Relaxed structures from a DFT study of these cases:
- a 2-atom Mo cluster on bare monoclinic ZrO2(-111)
- a single Mo adatom on bare monoclinic ZrO2(-111)
- a 3-atom Mo cluster on bare monoclinic ZrO2(-111)
- a 4-atom Mo cluster on bare monoclinic ZrO2(-111)
- a 5-atom Mo cluster on bare monoclinic ZrO2(-111)
- a 6-atom Mo cluster on bare monoclinic ZrO2(-111)

They can include metastable forms and reference structures, such as a clean host or a free molecule. Learned potentials proposed many of the starting structures, and made any amorphous part.

A slab (Mo6O72Zr36), relaxed in PBEsol with the first 36 atoms held:
114
Lattice="11.9703 0 0 -4.9808 11.1149 0 0 0 27.3" pbc="T T F"
O 8.003 3.232 2
O 2.352 6.937 2
O -3.298 10.642 2
O 10.682 0.442 2.446
O 5.032 4.147 2.446
O -0.619 7.852 2.446
O 4.436 0.532 2.537
O -1.214 4.237 2.537
O 5.106 7.942 2.537
O 8.232 0.659 2.926
Zr 9.528 2.347 2.899
O 2.582 4.364 2.926
Zr 3.877 6.052 2.899
O -3.069 8.069 2.926
Zr -1.773 9.757 2.899
O 1.8 2.027 3.142
O 8.12 5.732 3.142
O 2.47 9.437 3.142
Zr 3.832 2.599 3.155
Zr -1.819 6.304 3.155
Zr 4.501 10.009 3.155
Zr 6.307 0.128 3.431
Zr 0.589 0.353 3.428
Zr 0.657 3.833 3.431
Zr 6.909 4.058 3.428
Zr 6.976 7.538 3.431
Zr 1.258 7.762 3.428
O 5.876 2.143 3.948
O 0.226 5.848 3.948
O 6.546 9.553 3.948
O -0.562 2.257 4.149
O 5.758 5.962 4.149
O 0.108 9.667 4.149
O 8.593 3.098 4.498
O 2.943 6.803 4.498
O -2.708 10.508 4.498
O 3.752 2.908 5.129
O -1.887 6.635 5.13
O 4.437 10.335 5.138
O 6.677 0.202 5.506
O 1.029 3.889 5.503
O 7.348 7.632 5.509
O 0.241 0.296 5.712
O 6.568 3.998 5.726
O 0.9 7.715 5.71
Zr 5.527 2.061 6.036
Zr -0.098 5.762 6.043
Zr 6.196 9.472 6.039
O 4.273 0.445 6.301
Zr -0.278 2.271 6.282
O -1.381 4.164 6.289
Zr 6.053 5.986 6.285
O 4.928 7.882 6.298
Zr 0.399 9.683 6.298
Zr 8.611 3.589 6.488
Zr 2.936 7.297 6.514
Zr -2.689 11.013 6.5
O 9.714 1.713 6.553
O 4.093 5.435 6.57
O -1.585 9.152 6.574
Zr -2.855 7.544 6.743
Zr 8.434 0.101 6.757
Zr 2.815 3.845 6.753
O 8.14 5.582 7.041
O 2.43 9.297 7.045
O 1.746 1.869 7.083
O 1.662 5.692 7.216
O 7.299 1.955 7.282
O -3.999 9.416 7.289
O 4.575 2.964 7.601
O -1.07 6.764 7.612
O 5.24 10.408 7.652
O 6.117 6.36 8.296
O -0.327 2.554 8.359
O 0.366 9.918 8.416
O 8.831 3.632 8.643
O 3.172 7.415 8.698
O -2.442 11.108 8.7
O 2.47 3.62 8.82
O -3.216 7.448 8.844
O 3.09 11.084 8.86
Zr 7.643 2.006 9.344
Zr 7.682 5.49 9.349
Zr 1.405 1.818 9.357
O -0.063 5.128 9.414
Zr -3.644 9.488 9.357
Zr 2.01 5.637 9.456
Zr 2.08 9.164 9.504
Zr 4.546 3.173 9.645
Zr -1.207 6.937 9.592
Zr 5.187 10.78 9.627
O 5.703 1.394 9.705
O 6.367 8.951 9.694
O 0.233 0.163 9.85
Zr -1.321 3.578 9.798
O 6.575 3.768 9.799
Zr 5.051 7.351 9.786
O 4.187 5.26 9.875
Zr -0.544 10.822 9.957
O 0.798 7.459 10.077
O 9.508 1.647 10.225
O -1.81 9.069 10.273
O -2.393 5.44 10.351
O 3.274 1.674 10.581
O 4 9.369 10.597
O 0.203 2.769 10.891
O 6.656 6.413 10.855
O 0.987 10.046 10.914
Mo 1.782 6.688 11.841
Mo 3.82 5.231 11.861
Mo 1.323 4.091 11.974
Mo 3.84 7.977 12.197
Mo 3.081 2.948 12.332
Mo 5.573 6.608 12.59

A slab (Mo6O72Zr36), relaxed in rev-vdW-DF2 with the first 36 atoms held:
114
Lattice="11.9703 0 0 -4.9808 11.1149 0 0 0 27.3" pbc="T T F"
O 8.003 3.232 2
O 2.352 6.937 2
O -3.298 10.642 2
O 10.682 0.442 2.446
O 5.032 4.147 2.446
O -0.619 7.852 2.446
O 4.436 0.532 2.537
O -1.214 4.237 2.537
O 5.106 7.942 2.537
O 8.232 0.659 2.926
Zr 9.528 2.347 2.899
O 2.582 4.364 2.926
Zr 3.877 6.052 2.899
O -3.069 8.069 2.926
Zr -1.773 9.757 2.899
O 1.8 2.027 3.142
O 8.12 5.732 3.142
O 2.47 9.437 3.142
Zr 3.832 2.599 3.155
Zr -1.819 6.304 3.155
Zr 4.501 10.009 3.155
Zr 6.307 0.128 3.431
Zr 0.589 0.353 3.428
Zr 0.657 3.833 3.431
Zr 6.909 4.058 3.428
Zr 6.976 7.538 3.431
Zr 1.258 7.762 3.428
O 5.876 2.143 3.948
O 0.226 5.848 3.948
O 6.546 9.553 3.948
O -0.562 2.257 4.149
O 5.758 5.962 4.149
O 0.108 9.667 4.149
O 8.593 3.098 4.498
O 2.943 6.803 4.498
O -2.708 10.508 4.498
O 3.748 2.912 5.148
O -1.888 6.636 5.145
O 4.429 10.331 5.154
O 6.682 0.202 5.521
O 1.036 3.89 5.521
O 7.352 7.633 5.523
O 0.239 0.293 5.732
O 6.562 3.995 5.748
O 0.898 7.713 5.732
Zr 5.526 2.065 6.058
Zr -0.095 5.764 6.067
Zr 6.196 9.474 6.062
O 4.27 0.446 6.326
Zr -0.28 2.271 6.306
O -1.379 4.162 6.323
Zr 6.054 5.986 6.312
O 4.927 7.88 6.323
Zr 0.398 9.682 6.325
Zr 8.607 3.582 6.51
Zr 2.935 7.287 6.54
Zr -2.691 11.002 6.519
O 9.71 1.706 6.562
O 4.089 5.427 6.591
O -1.587 9.145 6.587
Zr 8.432 0.093 6.785
Zr 2.811 3.835 6.794
Zr -2.857 7.531 6.771
O 1.75 1.865 7.114
O 8.143 5.578 7.061
O 2.43 9.291 7.079
O 7.29 1.95 7.324
O 1.656 5.686 7.266
O -4.007 9.407 7.33
O 4.58 2.962 7.65
O -1.061 6.765 7.653
O 5.25 10.41 7.695
O 6.102 6.332 8.343
O -0.345 2.511 8.403
O 0.348 9.904 8.462
O 8.837 3.625 8.679
O 3.177 7.409 8.746
O -2.44 11.093 8.733
O 2.462 3.61 8.887
O -3.218 7.432 8.89
O 3.087 11.076 8.907
Zr 1.406 1.794 9.393
Zr 7.639 2 9.401
Zr 7.682 5.484 9.41
Zr -3.65 9.469 9.415
O -0.06 5.109 9.458
Zr 2.01 5.634 9.537
Zr 2.072 9.162 9.548
Zr -1.203 6.925 9.649
O 5.694 1.381 9.75
Zr 4.537 3.163 9.71
O 6.357 8.932 9.725
Zr 5.185 10.771 9.687
O 0.236 0.145 9.932
Zr -1.318 3.56 9.864
O 6.575 3.76 9.874
Zr 5.042 7.333 9.859
O 4.186 5.248 9.963
Zr -0.557 10.815 10.027
O 0.794 7.459 10.127
O 9.499 1.64 10.31
O -2.39 5.422 10.433
O -1.82 9.055 10.354
O 3.259 1.653 10.649
O 3.994 9.358 10.66
O 0.233 2.765 10.945
O 6.673 6.411 10.921
O 0.989 10.041 10.982
Mo 1.783 6.664 11.944
Mo 3.839 5.215 11.981
Mo 1.33 4.066 12.11
Mo 3.858 7.975 12.303
Mo 3.1 2.922 12.452
Mo 5.608 6.611 12.694

A slab (Mo6O72Zr36), relaxed in PBEsol with the first 36 atoms held:
114
Lattice="11.9703 0 0 -4.9808 11.1149 0 0 0 27.3" pbc="T T F"
O 8.003 3.232 2
O 2.352 6.937 2
O -3.298 10.642 2
O 10.682 0.442 2.446
O 5.032 4.147 2.446
O -0.619 7.852 2.446
O 4.436 0.532 2.537
O -1.214 4.237 2.537
O 5.106 7.942 2.537
O 8.232 0.659 2.926
Zr 9.528 2.347 2.899
O 2.582 4.364 2.926
Zr 3.877 6.052 2.899
O -3.069 8.069 2.926
Zr -1.773 9.757 2.899
O 1.8 2.027 3.142
O 8.12 5.732 3.142
O 2.47 9.437 3.142
Zr 3.832 2.599 3.155
Zr -1.819 6.304 3.155
Zr 4.501 10.009 3.155
Zr 6.307 0.128 3.431
Zr 0.589 0.353 3.428
Zr 0.657 3.833 3.431
Zr 6.909 4.058 3.428
Zr 6.976 7.538 3.431
Zr 1.258 7.762 3.428
O 5.876 2.143 3.948
O 0.226 5.848 3.948
O 6.546 9.553 3.948
O -0.562 2.257 4.149
O 5.758 5.962 4.149
O 0.108 9.667 4.149
O 8.593 3.098 4.498
O 2.943 6.803 4.498
O -2.708 10.508 4.498
O 3.777 2.94 5.131
O -1.882 6.656 5.136
O 4.428 10.36 5.129
O 6.698 0.217 5.508
O 1.04 3.916 5.501
O 7.348 7.593 5.51
O 0.24 0.319 5.713
O 6.575 4.012 5.725
O 0.912 7.714 5.728
Zr 5.549 2.054 6.033
Zr -0.121 5.769 6.031
Zr 6.198 9.479 6.053
O 4.261 0.472 6.206
O -1.405 4.173 6.182
O 4.921 7.869 6.247
Zr -0.281 2.289 6.277
Zr 6.046 5.993 6.286
Zr 0.399 9.714 6.294
Zr 8.615 3.612 6.504
O 4.066 5.429 6.55
Zr 2.949 7.312 6.501
Zr -2.691 10.994 6.489
O 9.744 1.74 6.613
O -1.547 9.128 6.592
Zr 2.808 3.849 6.722
Zr 8.472 0.118 6.774
Zr -2.854 7.557 6.761
O 1.789 1.881 7.049
O 8.09 5.602 7.107
O 2.423 9.304 7.082
O -3.989 9.397 7.195
O 7.306 1.984 7.291
O 1.631 5.675 7.282
O 4.593 2.984 7.638
O 5.198 10.354 7.632
O -1.081 6.626 7.657
O -0.198 2.87 8.299
O 5.988 6.319 8.339
O 0.376 10.193 8.336
O 8.922 3.646 8.643
O 3.205 7.313 8.627
O -2.322 11.078 8.639
O 2.47 3.75 8.819
O -3.165 7.482 8.849
O 8.101 0.043 8.887
Zr 1.542 1.811 9.249
O 0.154 0.214 9.344
Zr 7.693 2.08 9.359
Zr 7.758 5.571 9.371
Zr 2 5.737 9.353
Zr 2.027 9.241 9.366
Zr -3.63 9.552 9.377
Zr 4.552 3.343 9.604
Zr -1.137 6.935 9.638
O 6.329 8.821 9.581
O 0.876 7.525 9.673
Zr 5.109 10.643 9.703
O 6.593 3.901 9.773
Zr 4.997 7.216 9.842
O 5.768 1.558 9.854
Zr -1.213 3.483 9.869
O 0.128 5.151 9.956
Zr -0.522 11.026 9.95
O 9.521 1.7 10.258
O 3.365 1.846 10.303
O -2.343 5.404 10.33
O 3.877 5.364 10.264
O 3.907 9.077 10.334
O -1.598 8.942 10.361
O 0.259 2.372 10.837
O 6.701 6.559 10.849
O 1.012 10.108 10.813
Mo 0.327 0.373 11.568
Mo 7.022 8.59 11.658
Mo -2.836 9.296 11.991
Mo 6.044 10.268 13.167
Mo 1.623 0.085 13.527
Mo 7.758 9.286 14.334

A slab (Mo6O72Zr36), relaxed in rev-vdW-DF2 with the first 36 atoms held:
114
Lattice="11.9703 0 0 -4.9808 11.1149 0 0 0 27.3" pbc="T T F"
O 8.003 3.232 2
O 2.352 6.937 2
O -3.298 10.642 2
O 10.682 0.442 2.446
O 5.032 4.147 2.446
O -0.619 7.852 2.446
O 4.436 0.532 2.537
O -1.214 4.237 2.537
O 5.106 7.942 2.537
O 8.232 0.659 2.926
Zr 9.528 2.347 2.899
O 2.582 4.364 2.926
Zr 3.877 6.052 2.899
O -3.069 8.069 2.926
Zr -1.773 9.757 2.899
O 1.8 2.027 3.142
O 8.12 5.732 3.142
O 2.47 9.437 3.142
Zr 3.832 2.599 3.155
Zr -1.819 6.304 3.155
Zr 4.501 10.009 3.155
Zr 6.307 0.128 3.431
Zr 0.589 0.353 3.428
Zr 0.657 3.833 3.431
Zr 6.909 4.058 3.428
Zr 6.976 7.538 3.431
Zr 1.258 7.762 3.428
O 5.876 2.143 3.948
O 0.226 5.848 3.948
O 6.546 9.553 3.948
O -0.562 2.257 4.149
O 5.758 5.962 4.149
O 0.108 9.667 4.149
O 8.593 3.098 4.498
O 2.943 6.803 4.498
O -2.708 10.508 4.498
O 3.774 2.942 5.147
O 4.426 10.365 5.144
O -1.884 6.663 5.152
O 6.703 0.218 5.523
O 1.046 3.918 5.516
O 7.356 7.595 5.525
O 0.236 0.316 5.737
O 6.571 4.01 5.747
O 0.908 7.713 5.751
Zr 5.551 2.058 6.056
Zr -0.12 5.774 6.053
Zr 6.201 9.483 6.076
O 4.258 0.471 6.23
O -1.407 4.174 6.197
Zr -0.281 2.291 6.301
Zr 6.046 5.994 6.31
O 4.921 7.868 6.264
Zr 0.4 9.715 6.322
Zr 8.614 3.607 6.527
Zr 2.949 7.308 6.523
Zr -2.693 10.987 6.513
O 9.744 1.735 6.637
O 4.065 5.425 6.57
O -1.548 9.123 6.618
Zr 8.471 0.109 6.803
Zr 2.806 3.841 6.752
Zr -2.857 7.547 6.793
O 1.789 1.878 7.081
O 8.093 5.599 7.134
O 2.427 9.302 7.111
O -3.995 9.393 7.243
O 7.299 1.979 7.332
O 1.624 5.671 7.321
O 4.598 2.977 7.685
O -1.08 6.614 7.704
O 5.201 10.344 7.673
O -0.209 2.868 8.342
O 5.983 6.308 8.382
O 0.373 10.184 8.382
O 8.925 3.645 8.681
O 3.219 7.309 8.662
O -2.325 11.075 8.685
O 8.104 0.037 8.938
O 2.472 3.747 8.866
O -3.169 7.477 8.902
Zr 1.535 1.811 9.299
O 0.148 0.213 9.406
Zr 7.69 2.076 9.414
Zr 7.759 5.566 9.427
Zr 2 5.734 9.408
Zr 2.033 9.242 9.425
Zr -3.631 9.544 9.445
O 6.328 8.819 9.649
Zr 4.548 3.335 9.667
Zr -1.137 6.935 9.697
O 0.88 7.526 9.727
O 6.591 3.896 9.842
Zr 5.113 10.641 9.764
O 5.764 1.546 9.905
Zr -1.216 3.483 9.934
Zr 4.996 7.208 9.902
O 0.13 5.148 10.023
Zr -0.53 11.012 10.013
O 9.516 1.701 10.337
O 3.87 5.362 10.343
O 3.352 1.841 10.385
O -2.348 5.399 10.411
O -1.593 8.945 10.417
O 3.907 9.068 10.419
O 0.272 2.382 10.902
O 6.705 6.548 10.916
O 1.018 10.103 10.886
Mo 0.332 0.373 11.673
Mo 7.035 8.586 11.77
Mo -2.816 9.295 12.09
Mo 6.025 10.273 13.274
Mo 1.633 0.09 13.644
Mo 7.747 9.284 14.456
